Calculated properties

Formula & Space group & Method & Remark & Electron effective mass m* [m_0] \\
\hline
K2SnH6 & Fm-3m & r²SCAN & - & 0.40 \\
Ba3Ca3SeS5 & Cm & r²SCAN & doubtful & 0.43 \\
Mg2ZrO4 & C2/m & r²SCAN & - & 0.85 \\
In2Al2PSb3 & Pmm2 & r²SCAN & doubtful & 0.15 \\
Mg3BN3 & P63/m & r²SCAN & - & 0.33 \\
TlAg2InCl6 & R-3 & r²SCAN & - & 0.58 \\
Na3Ba2CaP2Bi & Amm2 & GGA-PBEsol & - & 0.34 \\
Be8SeO7 & P3m1 & r²SCAN+D3(BJ) & - & 0.59 \\
TiAuIn & F-43m & r²SCAN & - & 0.67 \\
RbK2Nb3O9 & P3m1 & v2-sregTM & - & 0.87 \\
SrSiN2 & I-42d & r²SCAN+rVV10 & - & 1.06 \\
TlRbBi2S4 & C2 & r²SCAN & - & 0.41 \\
BaSrW2O8 & I-4 & LDA & - & 1.77 \\
Al8P3As4Sb & Pm & PBEsol+D3 & - & 0.29 \\
Ba2SnO4 & Fddd & SCAN+rVV10 & - & 0.42 \\
K2CaCdSb2 & P-4m2 & r²SCAN+rVV10 & - & 0.14 \\
La2HfZrN2O4 & C2 & r²SCAN & - & 0.68 \\
FrBaF3 & R3c & r²SCAN+SOC & - & 0.43 \\
Rb3Al2GaBi3H3 & R3 & r²SCAN & - & 0.05 \\
Li4CaN2 & I41/amd & r²SCAN & - & 0.33 \\
In2Al5As4P3 & R3m & SCAN+rVV10 & - & 0.34 \\
MgZn3Se4 & P3m1 & LDA & - & 0.10 \\
RbSrRhF6 & P312 & r²SCAN & doubtful & 4.56 \\
CsPdO6Cl & P312 & LDA & - & 1.71 \\